Task: estimate the r2SCAN meta-GGA result for LuIr2 (Fd-3m).
Answer: shear modulus 101 GPa and Young's modulus 265 GPa

Task: estimate the r²SCAN+rVV10 result for tetragonal Tl2CdSnTe4 (I-42m).
Answer: shear modulus 15 GPa and Young's modulus 38 GPa